Q: What does derived from the RPA on formation and cohesion (on r2SCAN's orbitals) give for LiMgVO4 (space group Cmcm)?
A: The RPA formation energy per O atom is -4.64 eV.

Task: estimate the derived from the RPA on formation and cohesion (on r2SCAN's orbitals) result for Mg3MoO6 (space group R3).
Answer: RPA formation energy per O atom -4.34 eV

Q: What does derived from the RPA on formation and cohesion (on r2SCAN's orbitals) give for Sr2LaTaO6 (space group P21)?
A: The RPA formation energy per O atom is -5.59 eV.